Computed values

crystal  symmetry  system  functional  remark  result
monoclinic ZrO2  -  substitutional Ga impurity at the Zr site adjacent to a substitutional La impurity at the Zr site, charge -1, spin 1/2, about C1 symmetry, nucleus: O with 1 Ga at 1.93 Å, 1 O at 2.12 Å, 1 Zr at 2.13 Å and 1 La at 2.48 Å, 2.12 Å from the atom with the most spin  PBEsol on HSE06 geometries  this charge is never the stable one  isotropic ¹⁷O hyperfine coupling a -46.0 MHz; axial ¹⁷O hyperfine coupling b (A∥ = a + 2b) -67.0 MHz; net spin on the atom (in its Voronoi cell) 0.430 electrons
amorphous Ga-Zn oxide (Ga:Zn = 1:5)  -  Ga atom (bonded to 4 O at 1.81 to 1.87 Å) (the 2nd highest in coupling of 3 such), defect-free, quenched sample 6  r²SCAN  such values missed their lab check; a learned potential made the glass  quadrupole coupling C_Q of ⁷¹Ga 12.9 MHz; field-gradient asymmetry η 0.69
hexagonal La2O3  P-3m1, No. 164  substitutional F impurity at the O site adjacent to a substitutional Zr impurity at the La site, charge +1, spin 1/2, on the O site with 6 La at a mean 2.73 Å, about C1 symmetry, nucleus: La with 7 O at 2.34 to 2.78 Å, 6.39 Å from the atom with the most spin  PBEsol on HSE06 geometries  -  net spin on the atom (in its Voronoi cell) 0.006 electrons
Zn/O co-substituted zinc-blende Al0.67Sc0.33N with cation-site Zn and anion-site O fractions of 4.17% and 4.17% respectively  -  zero stress, one Al30Sc16Zn2N46O2 special quasirandom structure (SQS)  PBEsol  the same calculation in HSE06 missed its lab check  computed band gap (counting any defect levels) 2.59 eV
Ta4N3  I4/mmm, No. 139  substitutional Ga impurity at the N site, vacancy-ordered rock-salt structure, lowest-energy inequivalent site  r²SCAN  not checked against measurements; the ideal crystal is unstable in this method  solution energy (against bulk Ga and N2) 6.53 eV
surface reaction H2O* + I* → HI* + OH* on ScSi(010) (setting c < a < b) with a mixed Sc/Si surface termination  -  -  rev-vdW-DF2  this method missed its lab check  activation barrier from the separately adsorbed reactants 1.09 eV
gaseous PO(OH)  -  name: hydroxooxophosphorus  binary-encounter-Bethe (BEB) theory on G0W0 levels//ωB97X-D3(BJ)  not checked against measurements  total electron-impact ionization cross section at 100 eV 6.30 Å²; total electron-impact ionization cross section at 200 eV 5.28 Å²; total electron-impact ionization cross section at 500 eV 3.23 Å²; total electron-impact ionization cross section at 1000 eV 1.99 Å²
the aqueous oxidation of the Si-Si bond of SiH2(SiH3)-SiH3 (a cluster model of silicon) by H2O2  -  2 further explicit waters, etchant at 1 mol/L, multistep oxidation  B3LYP-D4/C-PCM  this method missed its lab check  Gibbs energy rise at 25 °C (between the two points that set ωB97M-V's barrier) 122.8 kJ/mol
interstitial hydrogen near the Si3N4/Si(001) heterointerface  -  d = 0.4 Å from interface 1 into a-Si3N4, bonding: 1 N (q = +1), 1 Si (q = -1)  HSE06  one site in one model; its depth differs with its charge; this method missed its lab check  transition level above valence band of Si (+1/-1) 1.03 eV; transition level below conduction band of Si (+1/-1) 0.09 eV; transition level above valence band of amorphous Si3N4 (+1/-1) 2.53 eV; transition level below conduction band of amorphous Si3N4 (+1/-1) 1.91 eV
reaction AlH3(N(CH3)3)* → AlH3* + N(CH3)3* on Al-terminated RuAl(100) precovered with 13.0 F per nm²  -  A = 1.07 nm²  RPBE//rev-vdW-DF2  the surface itself rearranges; the layer rearranges into a higher form than its reference, and a lower one may exist; only an estimate, as no saddle converged  energy of the transition state relative to the gas-phase reactant 0.58 eV; energy of the transition state less that on the clean surface, both relative to the gas 1.25 eV
a-In-Ga-O (cation ratio In:Ga = 2:1)  -  Ga atom (bonded to 4 O at 1.82 to 1.93 Å), defect-free, melt-quenched sample 4  r²SCAN  such values missed their lab check; a learned potential made the glass  quadrupole coupling C_Q of ⁷¹Ga -17.9 MHz; field-gradient asymmetry η 0.41
otherwise H-terminated Si(110)  -  reaction AsH3(g) → AsH2* + H* (dissociative adsorption) at two top atoms that face each other across a trough (bare Si and bare Si), surface supercell of 1.25 nm²  RPBE//r²SCAN+rVV10  not checked against measurements  adsorption energy before reaction (negative if bound) 0.11 eV; reaction energy (from the separated reactants to the product) -2.09 eV